Calculated properties

Within r2SCAN, H3NaRa (space group Pm-3m) is found to have an electric field gradient Vzz at Na of 0.00 ×10²¹ V/m², an electric field gradient Vzz at Ra of 0.00 ×10²¹ V/m², an electric field gradient Vzz at H of 0.178 ×10²¹ V/m², an EFG asymmetry parameter η at the H site of 0.00, a H NQCC (absolute value) of 0.012 MHz and a max. NQR freq. (H) of 0.009 MHz.
AsNiZr2 (space group Amm2) was studied in r2SCAN, where its electric field gradient Vzz at Ni equals -2.06 ×10²¹ V/m², its EFG asymmetry parameter η at the Ni site equals 0.72, its Ni NQCC (absolute value) equals 8.06 MHz, its max. NQR freq. (Ni) equals 4.37 MHz, its electric field gradient Vzz at As equals -3.22 ×10²¹ V/m² and its EFG asymmetry parameter η at the As site equals 0.85.
Y2GaAl3 (space group Pmm2) was studied in r2SCAN, where its electric field gradient Vzz at Ga equals 5.23 ×10²¹ V/m², its EFG asymmetry parameter η at the Ga site equals 0.00, its Ga NQCC (absolute value) equals 21.6 MHz and its max. NQR freq. (Ga) equals 10.8 MHz.
Within r2SCAN, Ge2Mg3Ru3Si (space group P-62m) is found to have an electric field gradient Vzz at Mg of -1.06 ×10²¹ V/m², an EFG asymmetry parameter η at the Mg site of 0.26, a Mg NQCC (absolute value) of 5.11 MHz, a max. NQR freq. (Mg) of 1.51 MHz, an electric field gradient Vzz at Ru of 5.19 ×10²¹ V/m² and an EFG asymmetry parameter η at the Ru site of 0.07.
Within r2SCAN, GePt9Ti2 (space group P4/mmm) is found to have an electric field gradient Vzz at Ti of 0.14 ×10²¹ V/m², an EFG asymmetry parameter η at the Ti site of 0.00, a Ti NQCC (absolute value) of 0.830 MHz, a max. NQR freq. (Ti) of 0.178 MHz, an electric field gradient Vzz at Ge of 1.59 ×10²¹ V/m² and an EFG asymmetry parameter η at the Ge site of 0.00.
Within r2SCAN, As4HfNi3PdTiZr (space group Pm) is found to have an electric field gradient Vzz at Hf of -9.01 ×10²¹ V/m², an EFG asymmetry parameter η at the Hf site of 0.25, a Hf NQCC (absolute value) of 734 MHz, a max. NQR freq. (Hf) of 156 MHz, an electric field gradient Vzz at Zr of 5.32 ×10²¹ V/m² and an EFG asymmetry parameter η at the Zr site of 0.97.
La2Pd4Si3Zn (space group P-4m2) was studied in r2SCAN, where its electric field gradient Vzz at La equals -4.62 ×10²¹ V/m², its EFG asymmetry parameter η at the La site equals 0.01, its La NQCC (absolute value) equals 23.0 MHz, its max. NQR freq. (La) equals 4.94 MHz, its electric field gradient Vzz at Zn equals 4.02 ×10²¹ V/m² and its EFG asymmetry parameter η at the Zn site equals 0.00.
Sc6CBi2 (space group Fm-3m) was studied in r2SCAN, where its electric field gradient Vzz at Sc equals -8.19 ×10²¹ V/m², its EFG asymmetry parameter η at the Sc site equals 0.00, its Sc NQCC (absolute value) equals 43.5 MHz, its max. NQR freq. (Sc) equals 9.33 MHz, its electric field gradient Vzz at C equals 0.00 ×10²¹ V/m² and its electric field gradient Vzz at Bi equals 0.00 ×10²¹ V/m².
Within r2SCAN, RuSc3Zr (space group C2/m) is found to have an electric field gradient Vzz at Zr of 8.44 ×10²¹ V/m², an EFG asymmetry parameter η at the Zr site of 0.55, a Zr NQCC (absolute value) of 35.9 MHz, a max. NQR freq. (Zr) of 10.2 MHz, an electric field gradient Vzz at Ru of 5.36 ×10²¹ V/m² and an EFG asymmetry parameter η at the Ru site of 0.46.
Within r2SCAN, AsCHfTi (space group P-6m2) is found to have an electric field gradient Vzz at Hf of 1.23 ×10²¹ V/m², an EFG asymmetry parameter η at the Hf site of 0.00, a Hf NQCC (absolute value) of 99.9 MHz, a max. NQR freq. (Hf) of 21.4 MHz, an electric field gradient Vzz at Ti of -1.00 ×10²¹ V/m² and an EFG asymmetry parameter η at the Ti site of 0.00.
BiLa2Te6Tl3 (space group C2/m) was studied in r2SCAN+rVV10, where its electric field gradient Vzz at La equals 1.63 ×10²¹ V/m², its EFG asymmetry parameter η at the La site equals 0.25, its La NQCC (absolute value) equals 8.12 MHz, its max. NQR freq. (La) equals 1.73 MHz, its electric field gradient Vzz at Bi equals -10.6 ×10²¹ V/m² and its EFG asymmetry parameter η at the Bi site equals 0.24.
Na5CuO2(OH)2 (space group Pnma) was studied in r2SCAN, where its electric field gradient Vzz at Cu equals -9.45 ×10²¹ V/m², its EFG asymmetry parameter η at the Cu site equals 0.06, its Cu NQCC (absolute value) equals 50.3 MHz, its max. NQR freq. (Cu) equals 25.1 MHz, its electric field gradient Vzz at H equals 4.51 ×10²¹ V/m² and its EFG asymmetry parameter η at the H site equals 0.01.